According to the learned potential PET-MAD (on structures that it relaxed and DFT didn't), Ca₂PBr (I4₁/amd) (ion: Ca, by: vacancy) has an activation energy for Ca vacancy hopping (machine-learned force field) of 0.77 eV and a Ca vacancy migration barrier for 3D diffusion (machine-learning potential) of 1.65 eV.